Computed values

A neutral O vacancy (site 5 of 5) in Ba3AlNbO7 (I4mm) (24-atom cell) was studied in DFT (PBEsol), where its average outward relaxation of the first-neighbor shell around the defect equals 0.160 angstrom and its maximum change in position of a host atom equals 0.160 angstrom.